r²SCAN predicts that zinc at the Σ7 twist grain boundary on the (0001) plane of hcp ruthenium (substitutional at Ru site, 0.75 solute atoms/nm²) has a minimum Zn–Ru separation of 2.58 Å, a net atomic charge of the Zn solute from Bader analysis of 0.30 e and a change in grain boundary normal expansion with respect to the clean boundary of 0.00 Å.